Computed values

formula, space group, case, functional, remark, result, measured
Co, P63/mmc, "cleavage through a sheet of Ta on Co sites in the (0001) plane, 4.78 Ta per nm² or 1 per 4 primitive cells of the plane, neutral cell, cut between atomic planes 1.98 Å apart, with Ta on the relaxed surface after cleaving", PBEsol, -, work function (of the face with Ta) 4.9 eV, -
Pt(111) with a quarter monolayer of I, -, -, r2SCAN+rVV10, the slab's magnetism may be an artefact; the added element's arrangement is assumed, work function 4.6 eV, -
cobalt disilicide, Fm-3m, "cleavage along a (111) plane doped with P at Si sites, fluorite-type structure, 2.05 P per nm² or 1 per 4 primitive cells of the plane, neutral cell, cut between atomic planes 1.53 Å apart, with Si outermost on both sides, with P on the relaxed surface after cleaving", r2SCAN, -, work function (of the face with P) 5.2 eV, -
nickel, Fm-3m, "(100) facet, unreconstructed", PBEsol, not checked against measurements, work function 5.0 eV, "work function = 5.3 eV (single crystal, (100) face, photoemission)"
aluminium antimonide, F-43m, "(111) facet, 21.4 Å slab, relaxed in the 1×1 cell, cut between atomic planes 2.67 Å apart, with Al outermost on one side and Sb on the other", r2SCAN, "the clean faces are a reconstruction, which may need heat to form; may depend on the slab's thickness", work function (on the side cut with Al outermost) 4.2 eV; work function (on the side cut with Sb outermost) 5.0 eV, -